First-principles data

- amorphous GaZnO_x (Ga/Zn = 1/5), Zn atom (bonded to 3 O and 1 H; to 4 O without the defect; 1.66 Å from the defect) at an O vacancy holding one H (charge -1; as H on metal; the missing O was bonded to 5 Zn; nearest metals Zn at 2.0 Å, Zn at 2.0 Å, Zn at 2.2 Å, Zn at 2.4 Å and Zn at 2.5 Å): DFT-r2SCAN (remark: such values missed their lab check; a learned potential made the glass; it may ionize in a larger cell; metals trap two of the electrons, and in HSE06 such forms are almost never as stable as charge +1) ⁶⁷Zn quadrupole coupling constant (C_Q) 16.9 MHz, quadrupolar asymmetry 0.63
- amorphous GaZnO_x (Ga/Zn = 1/2), Zn atom (bonded to 4 O; to 5 O without the defect; 2.22 Å from the defect) at an O vacancy holding one H (charge +1; as H on metal; the missing O was bonded to 4 Zn; nearest metals Zn at 1.7 Å, Zn at 2.0 Å, Zn at 2.2 Å, Zn at 2.7 Å and Zn at 3.2 Å): LAK on r²SCAN geometries (remark: such values missed their lab check; a learned potential made the glass) ⁶⁷Zn quadrupole coupling constant (C_Q) 43.3 MHz
- amorphous In-Ga-Zn-O (In:Ga:Zn = 2:1:3), Zn atom (bonded to 4 O; to 5 O without the defect; 2.28 Å from the defect) at an O vacancy holding two H (charge +2; as one H on metal and a hydroxyl; the missing O was bonded to 3 In and 1 Zn; nearest metals In at 2.0 Å, Zn at 2.3 Å, In at 2.4 Å, In at 2.8 Å and Zn at 2.8 Å): DFT-r2SCAN (remark: such values missed their lab check; a learned potential made the glass) ⁶⁷Zn quadrupole coupling constant (C_Q) -19.8 MHz, quadrupolar asymmetry 0.21
- amorphous InZnO_x (In/Zn = 1/2), Zn atom (bonded to 4 O; 3.93 Å from the defect) at an O vacancy (charge 0; the missing O was bonded to 2 In and 2 Zn; nearest metals In at 1.7 Å, Zn at 2.1 Å, Zn at 2.4 Å, In at 2.6 Å and Zn at 3.2 Å): HSE06 on r²SCAN geometries (remark: such values missed their lab check; a learned potential made the glass; it may ionize in a larger cell) ⁶⁷Zn quadrupole coupling constant (C_Q) 22.7 MHz
- amorphous InZnO_x (In/Zn = 1/5), Zn atom (bonded to 4 O at 1.96 to 2.07 Å), quenched structure 5, no defects: DFT-r2SCAN (remark: such values missed their lab check; a learned potential made the glass) ⁶⁷Zn quadrupole coupling constant (C_Q) 16.4 MHz, quadrupolar asymmetry 0.82
- amorphous In-Ga-Zn-O (In:Ga:Zn = 1:3:6), Zn atom (bonded to 4 O; 3.98 Å from the defect) at interstitial H (charge +1; as a hydroxyl; nearest metals Ga at 2.4 Å, Ga at 2.5 Å, Zn at 2.6 Å, Zn at 2.7 Å and Ga at 2.9 Å): LAK on r²SCAN geometries (remark: such values missed their lab check; a learned potential made the glass) ⁶⁷Zn quadrupole coupling constant (C_Q) 28.0 MHz
- amorphous InZnO_x (In/Zn = 1/3), Zn atom (bonded to 4 O; 3.05 Å from the defect) at interstitial H (charge +1; as a hydroxyl; nearest metals Zn at 2.4 Å, Zn at 2.5 Å, Zn at 2.7 Å, In at 2.8 Å and Zn at 3.0 Å): DFT-r2SCAN (remark: such values missed their lab check; a learned potential made the glass) ⁶⁷Zn quadrupole coupling constant (C_Q) -15.7 MHz, quadrupolar asymmetry 0.53
- amorphous In-Ga-Zn oxide (In:Ga:Zn = 5:1:6), Zn atom (bonded to 4 O; 3.23 Å from the defect) at interstitial H (charge -1; as H on metal; nearest metals Zn at 1.6 Å, In at 2.0 Å, Zn at 2.4 Å, Zn at 2.6 Å and Zn at 3.2 Å): HSE06 on r²SCAN geometries (remark: such values missed their lab check; a learned potential made the glass; usually not the lowest form at this charge; includes a lasting rearrangement of the glass) ⁶⁷Zn quadrupole coupling constant (C_Q) 22.6 MHz